Within r2SCAN meta-GGA, YThSi₂ (Pmma, orthorhombic) is found to have a calculated electronic band gap of 0.00 eV.

La₂Bi₄Sn₆O₂₁ (I4̄2d, tetragonal) was studied in HSE06 hybrid DFT, where its calculated electronic band gap equals 4.07 eV.

Ca₃Cd₂O₅ (C2/m, monoclinic) was studied in HSE06 hybrid DFT, where its calculated electronic band gap equals 3.16 eV.

Within HSE06 hybrid DFT, Ba₂ZnGaAsO₃ (P2₁/c, monoclinic) is found to have a calculated electronic band gap of 1.23 eV.

Within r2SCAN+rVV10, PbSiO₄ (I4₁/amd, tetragonal) is found to have a calculated electronic band gap of 0.92 eV.

Within HSE06 hybrid DFT, NaHoTi₂O₆ (Pmn2₁, orthorhombic) (remark: 4f levels left out) is found to have a calculated electronic band gap of 4.09 eV.

SrLaGaO4 (I4mm) was studied in r2SCAN meta-GGA, where its calculated electronic band gap equals 3.75 eV.

Within DD-r2SCANH with spin-orbit coupling, Y₂MgTe₄ (Fd3̄m, cubic) is found to have a calculated electronic band gap of 1.43 eV.

Within r2SCAN meta-GGA, TaW₃N₆ (P6₃/mcm, hexagonal) is found to have a calculated electronic band gap of 0.00 eV.

Within DD-r2SCANH with spin-orbit coupling, NaSb₄I₁₂Br₇Cl₂₄ (P1, triclinic) is found to have a calculated electronic band gap of 1.70 eV.

Within HSE06 hybrid DFT, Na3SiTe3 (P21/c) is found to have a calculated electronic band gap of 2.71 eV.

Al₃Si₂As₃ (Pmn2₁, orthorhombic) was studied in HSE06 hybrid DFT, where its calculated electronic band gap equals 1.71 eV.